DFT results

TaSi5C6 [P3m1], biaxial ε_∥ = +3%, (0001) plane | RPBE | N(E) within ~0.4 eV of E_F 0.163 states/eV per atom
Pb4Al2TaNbO12 [I4/mmm] | DFT (PBE) | ρ_calc 8.922 g/cc | mean nearest-neighbour distance 2.107 angstrom | cell length a 5.636 angstrom | mean distance d_avg of the 12 nearest atoms from the Pb site 2.818 angstrom
orthorhombic SiSe2, biaxial ε_∥ = +3%, (100) plane | r²SCAN+D3(BJ) | strain along the (100) plane normal -1.991 %
PtTi2 [Immm] | DFT (PBEsol) | ρ_calc 9.973 g/cc | mean nearest-neighbour distance 2.716 angstrom | cell length a 2.716 angstrom | lattice parameter b 4.576 angstrom | length of lattice vector c 7.792 angstrom | mean distance d_avg of the 4 nearest atoms from the Ti site 2.727 angstrom
WMo3S8 [Cm] | r²SCAN+D3(BJ)-ATM | bulk modulus B_0 55 GPa
CaCdBr4 [P2/m], +1.5% uniaxial strain along [001] | PET-OMAD-S+D3(BJ) (machine-learned potential) | atomic volume 28.3 Å³/atom
wurtzite AlP [P63mc] | r2SCAN meta-GGA | atomic volume 20.5 Å³/atom
W2MoO9 [Cmmm], biaxial ε_∥ = +3.6%, (001) plane | SevenNet-l3i5 (machine-learned potential) | energy relative to the unstrained structure 48.59 meV/atom | average in-plane normal stress (+ tensile, − compressive) 12.97 GPa